Computed values

## Ta3Nb3CN5 (Cm), +1.6% biaxial strain in the (001) plane, other dimensions held
DFT (PBEsol) results
DOS near EF (about ±0.4 eV): 0.284 states/eV per atom
ΔE vs. the undeformed cell: 13.08 meV atom⁻¹
direction-averaged in-plane stress σip (positive for tension): 12.27 GPa

## IrNi3 (Pmm2)
AM05 results
magnetic moment per atom: 0.50 μB per atom

## GaSb (Immm)
PW91 results
DOS near EF (about ±0.2 eV): 0.388 states/eV per atom
average Fermi velocity: 12.13 10⁵ m/s

## ZnHgS2 (Cm)
HSE06@PBE results
calculated direct gap Eg,dir: 1.455 eV

## SnZnBr6, 2D sheet, strained +2% along both in-plane axes
DFT (PBEsol) results
ΔE vs. the undeformed cell: 3.142 meV atom⁻¹
average in-plane stress σ2D (+ tensile, − compressive): 0.577 N/m

## CSi7 (Amm2), -1.2% biaxial strain in the (100) plane
DFT (r2SCAN) results
distance from C to its farthest first-shell neighbor: 2.133 Å
strain component in the direction normal to (100): 0.722 %

## Rh3Si2Se2 (R-3m)
SevenNet-l3i5 (machine-learned potential) results
remark: without LO-TO splitting
highest optical phonon frequency at Γ: 331 cm^-1

## PbGeCSi (P3m1)
PET-OMAD-S (machine-learned potential) results
bulk modulus: 79 GPa

## Ga2CdO4 (Cc)
SevenNet-l3i5 (machine-learned potential) results
lowest ω_opt(Γ) (< 0 if imaginary): 48.57 cm^-1

## TiZrN2 (P-6m2)
DFT (r2SCAN) results
formation energy: -1.84 eV atom⁻¹

## TaScO4 (Cmc2_1)
DFT (r2SCAN) results
remark: doubtful
hole effective mass mh* harmonically averaged over directions: 1.692 m_0

## In3Al3PAs5 (Cm)
HSE06@PBE results
calculated E_gap: 1.51 eV

## ZnMg5S6 (C2/m), uniaxial strain ∥ [100]: +2%
DFT (r2SCAN) results
a-axis lattice constant: 19.38 Å
cell parameter along the b axis: 3.648 Å
unit cell dimension c: 6.323 Å
crystallographic density Dx: 2.999 g/cm3
mean nearest-neighbour (NN) spacing: 2.568 Å
d_min(S–first shell): 2.548 Å

## Zr3HfO8 (Amm2), -3% uniaxial strain along [100]
HSE06@PBE results
calculated direct gap Eg,dir: 6.163 eV

## Cu2CaO2 (I4_1/amd), uniaxial strain ∥ [110]: +1.6%, transverse dimensions constant
DFT (r2SCAN) results
ΔE vs. the undeformed cell: 0.825 meV atom⁻¹
uniaxial stress (tension positive): 1.623 GPa

## CoSbS (P2_13), (001) biaxial strain, ε = -1.6%
DFT (PBEsol) results
ΔE vs. the undeformed cell: 8.795 meV atom⁻¹
direction-averaged in-plane stress σip (positive for tension): -5.614 GPa